Formula  Space group  System  Functional  Remark  Result
Li3Ag2Cu  Amm2  -2% biaxial strain in the (001) plane  MACE-MPA-0 (machine-learned potential)  -  volume 15.5 Å³ per atom
RbTlZn2Bi2  P-3m1, No. 164  -  PET-OMat-S (machine-learned potential)  -  shear modulus (Hill average) 12.66 GPa; Young's modulus (Hill average) 31.66 GPa; elastic constant C11 54.92 GPa; elastic constant C12 21.72 GPa; elastic constant C13 9.90 GPa; elastic constant C33 21.86 GPa
Au5Cd  P-62m, No. 189  -  r2SCAN  -  density of states within about 0.2 eV of the Fermi level 0.267 states/eV per atom
Mg4PdCu3  P4/mmm, No. 123  -  PBEsol  without LO-TO splitting  highest zone-center phonon frequency 299 cm⁻¹
Sc2S2Se  Immm, No. 71  -  GLLB-SC  -  mean electron effective mass 0.50 electron masses
ordered HgS0.25Se0.25Te0.5  C2, No. 5  -  Stillinger-Weber (force field)  -  volume 29.9 Å³ per atom
In2Se  Pnnm, No. 58  under an applied pressure of 8 GPa  r2SCAN  -  density of states within about 0.4 eV of the Fermi level 0.265 states/eV per atom
TaPt6Ge  P4/mmm, No. 123  -  PET-MAD-S 1.6 (machine-learned potential)  -  volume 15.5 Å³ per atom
MoTiCSi  R3m, No. 160  under an applied pressure of 1.5 GPa  PET-OMat-S (machine-learned potential)  -  volume 12.9 Å³ per atom
HfRuRhIn  P-43m, No. 215  -  LAK  doubtful: it includes the strain energy of another functional's geometry  energy relative to the F-43m order -8.529 meV/atom
ordered GeMgS0.5Te1.5  P4/mmm, No. 123  -  HSE06  -  calculated band gap 0.24 eV
HfCrRuAl  F-43m, No. 216  +2.4% equibiaxial strain in (111)  PBEsol  -  largest spin moment on one atom 2.801 μB; energy relative to the unstrained cell 18.93 meV/atom; mean in-plane stress, positive in tension 8.203 GPa